LAK + defect scattering theory predicts that an Al self-interstitial (Alᵢ) in tetragonal Ru₂Al₃ [I4/mmm, tetragonal] (remark: not checked against measurements; may not be converged with the cell's size; a host atom left its site as it relaxed) has a direction-averaged residual resistivity per atomic percent in the dilute limit of 27.8 μΩ cm per at.%.
LAK on r²SCAN geometries predicts that a Ga atom (bonded to 4 O at 1.82 to 1.91 Å) in a-InGaZnO₄ at a low density of 5.53 g/cm³ (defect-free, melt-quenched sample 6) (remark: such values missed their lab check; a learned potential made the glass; the sign means little, as η is near 1) has a ⁷¹Ga quadrupole coupling constant (C_Q) of 17.8 MHz.
r²SCAN + T-matrix and Boltzmann transport gives Ca incorporated on the Al sublattice (Ca_Al) in alpha-alumina (charge state -1, free-carrier scattering neglected, defect concentration 1 × 10²⁰ cm⁻³, directionally averaged) (remark: this method missed its lab check on dopants that give free carriers) a κ_L (300 K, defect mass perturbation only) of 38.6 W/(m K).
HSE06 on r²SCAN geometries predicts that a Ga atom (neighbours O at 1.94, 1.96, 2.00, 2.03, 2.07 and 2.12 Å; nearest metal Zn at 2.99 Å; 3.47 Å from the defect) at interstitial H (charge 0; as H on metal; nearest metals Zn at 1.7 Å, Zn at 2.6 Å, Ga at 2.9 Å, Ga at 3.2 Å and Zn at 3.3 Å) in amorphous mixed oxide of indium, gallium and zinc in the atomic proportions 1:2:1 (remark: a learned potential made the glass; the structure isn't a minimum in HSE06; this method's Ga and In couplings were 30 to 70% too small in two measured radicals; the isotropic part lacks core polarization; this form is never the stable one in HSE06) has a ⁶⁹Ga Fermi-contact hyperfine constant of -24.6 MHz, a ⁶⁹Ga hyperfine tensor principal component with the smallest absolute value of -22.7 MHz, a principal ⁶⁹Ga HFCC (middle in magnitude) of -25.3 MHz and a largest-magnitude ⁶⁹Ga A-tensor principal component of -25.8 MHz.